## barium palladium antimonide (BaPdSb) in P-6m2
DFT (r2SCAN) results
remark: doubtful: two programs disagree under PBEsol
phonon contribution to the basal-plane electrical resistivity at 300 K: 20.41 μΩ cm
e-ph resistivity at 300 K (I ∥ c): 281.5 μΩ cm
electron-phonon coupling strength λ: 0.449

## HfNbAg intermetallic in P4/nmm
DFT (r2SCAN) results
phonon contribution to the basal-plane electrical resistivity at 300 K: 21.61 μΩ cm
e-ph resistivity at 300 K (I ∥ c): 44.70 μΩ cm
electron-phonon coupling strength λ: 0.608
electron mean free path at 300 K: 4.349 nm